First-principles data

isolated slab with 8 metal-atom layers built from bulk P42/nmc Hf₀.₅Zr₀.₅O₂ in the (112) orientation, 1 NH₃ adsorbed on each side of the slab per 37 Å² cell, Hf and Zr on alternating planes, indexed to a 3.6 × 3.6 × 5.2 Å bulk cell by r²SCAN+rVV10 (remark: not checked against measurements; it may have no barrier to the lower form; sensitive to the arrangement of H; only metastable) -> mean bond length of NH2 bound to 1 cation (at the face with the higher vacuum level) 2.07 Å, mean Bader charge of NH2 bound to 1 cation (at the face with the higher vacuum level) -0.58 e, mean bond length of O bound to 3 cations (at the face with the higher vacuum level) 2.10 Å, mean Bader charge of O bound to 3 cations (at the face with the higher vacuum level) -1.31 e, mean bond length of OH bound to 1 cation (at the face with the higher vacuum level) 1.94 Å, mean Bader charge of OH bound to 1 cation (at the face with the higher vacuum level) -0.65 e